DFT results

r²SCAN+rVV10 gives a substrate-free ZrO₂ film 5 cation layers thick, cut parallel to the (111) plane of the monoclinic P21/c crystal (with 4 adsorbed H₂O per face in a 49 Å² surface unit cell) (remark: not checked against measurements) an average bond length of 3-fold coordinated surface O of 2.12 Å, an average Bader charge on surface O atoms bonded to 3 cations of -1.31 e, an average bond length of 4-fold coordinated surface O of 2.19 Å, an average Bader charge on surface O atoms bonded to 4 cations of -1.35 e, a mean cation–OH bond distance for 1-fold coordinated OH at the surface of 2.13 Å and an average Bader charge per surface OH with 1 cation neighbor of -0.70 e. r²SCAN+rVV10 gives a free-standing (111) film of 2 cation layers cut from monoclinic (P21/c) HfO2 (with 4 × (O replaced by 2 F) on each face per 49 Å² cell) (remark: not checked against measurements; it may have no barrier to the lower form; only metastable) an average bond length of 3-fold coordinated surface O of 2.07 Å, an average Bader charge on surface O atoms bonded to 3 cations of -1.28 e, an average bond length of 4-fold coordinated surface O of 2.21 Å and an average Bader charge on surface O atoms bonded to 4 cations of -1.34 e. r²SCAN+rVV10 predicts that a free-standing (001) film of 2 cation layers cut from polar orthorhombic (Pca21) Hf0.5Zr0.5O2 (polar axis c, Hf and Zr in alternate planes, with 2 H2O taken up on each face per 26 Å² cell) (remark: not checked against measurements; it may have no barrier to the lower form; only metastable) has an average bond length of 3-fold coordinated O at the negative polar surface of 2.10 Å, a mean Bader charge on O atoms coordinated to 3 cations on the negatively poled surface of -1.29 e, a mean bond distance to the cations for 2-coordinate OH on the negatively polarised face of 2.22 Å and an average Bader charge qB of OH bridging 2 cations on the negatively polarised face of -0.68 e.